| Crystal | Symmetry | System | Method | Remark | Result |
|---|---|---|---|---|---|
| CaMgTi2O6 | R3 | - | revTPSS | doubtful: it includes the strain energy of another functional's geometry | excess enthalpy over a mechanical mixture of R-3 MgTiO3 and R-3 CaTiO3 6.886 meV/atom |
| Fe2Pd3Au | P4/mmm | - | DFT-PBEsol | - | formation energy -0.1 eV per atom |
| Mg4TaNbN6 | C2 | - | DD-r2SCANH | - | theoretical band gap 3.0 eV |
| Ga5Al2P3Sb4 | R3m | under biaxial strain of -1.5% in the (0001) plane | HSE12s+SOC | - | volume 25 A^3/atom |
| In2AlGaSe4 | P1 | under biaxial strain of -1.6% in the (001) plane | DFT-PBEsol | doubtful: the gap is so narrow that the bands may be crossed or inverted | theoretical E_g^dir 0.828 eV |
| Hf2Zr2N3 | I4/mmm | lattice fixed to that of Hf2Nb2N3 | DFT-PBEsol | - | ab-plane electron-phonon resistivity at room temperature 29.23 μΩ·cm; phonon contribution to the c-axis resistivity at room temperature 24.51 μΩ·cm; electron-phonon coupling constant λ 0.556; electron mean free path (EMFP) at room temperature 5.468 nm |
| SrSb2SnO6 | R3 | - | DFT (LDA) | - | m_e* 0.88 m0 |
| BaHBrCl | Pm | +0.5% biaxial strain in the (001) plane | DFT-PBEsol | - | ε_s 9 |
| K2CaCdSb2 | P-4m2 | - | DFT (LDA) | - | theoretical E_g^dir 0.585 eV |
| CoGeSi | P2_1/m | - | DFT-PBEsol | - | formation energy -0.3 eV per atom |
| Rb5AgO2Te | P4/mmm | - | DFT-PBEsol | - | bulk modulus K 22 GPa |
| AlNb4 | C2/m | - | DFT (r2SCAN) | - | average Al-site bond length (14 nearest neighbors) 3.030 angstrom |
| HgGa2S2Se2 | C2 | +3% shear strain between [100] and [010] | ωB97X | - | theoretical band gap 6.4 eV |
| AgInSnTe3Se | P1 | - | hybrid DFT (HSE06) | - | maximum zone-centre vibrational frequency of the computational cell 217.4 cm^-1; excess enthalpy over a mechanical mixture of I-4 AgInSnTe4 and I-4 AgInSnSe4 5.128 meV/atom |
| WAl | P4/mmm | lattice fixed to that of TiAl | AM05 | - | DOS within ~0.2 eV of E_F 0.790 states/eV per atom; mean Fermi velocity ⟨v_F⟩ 5.825 10⁵ m/s |
| NaMgZnBO3Br2 | R3 | - | hybrid DFT (HSE06) | - | volume 21 A^3/atom |
| Sr4Y3Sc5O16 | Pm | - | hybrid DFT (HSE06) | - | m_h* (harmonic average over directions) 2.041 m0; excess enthalpy over a mechanical mixture of Pnma SrY2O4 and Pnma SrSc2O4 18.91 meV/atom |
| CdAl4As4Se | R3m | - | PET-OMat-S (machine-learned potential) | - | bulk modulus K 62 GPa |
| GaAsS4 | I-4 | - | DFT (r2SCAN) | without LO-TO splitting | highest optical phonon frequency at Γ 411 cm^-1 |
| CoNiCu10 | C2/m | - | SevenNet-l3i5 (machine-learned potential) | - | S-wave velocity of the polycrystalline material 2.333 km s⁻¹; Debye temperature from elastic constants 345.4 K |
| Nb2InC | R3m | - | DFT-PBEsol | - | volume 15 A^3/atom |
| Cu2ZnI4 | P-42m | - | MS-B86bl | - | formation energy -0.3 eV per atom |
| Ga4AlSbAs4 | R3m | - | DFT-PBEsol | - | formation energy -0.3 eV per atom |
| Zn2Ga2Sn | P-3m1 | - | DFT (r2SCAN) | - | ρλ figure of merit for c-axis transport 5.653 10⁻¹⁶ Ω m² |